Computed values

Calculations on Ni3Be2ZnGe (space group Cmcm) (partner: GaN(10-10)) with r2SCAN with HSE06's edges yield a r2SCAN electron SBH in contact with GaN(10−10) using band edges from HSE06 of 1.24 eV and a hole Schottky barrier at the interface with GaN(10−10) from r2SCAN using HSE06 band edges of 1.95 eV.